Simulation summary

[rVV10] AsSeCl in #156, (0001) plane strained biaxially by +3%, remaining dimensions unchanged (remark: without LO-TO splitting): ω_max(Γ) = 242 cm-1
[r²SCAN+rVV10] Cu3K2CsAs2 in #166: ΔHf = -0.4 eV per atom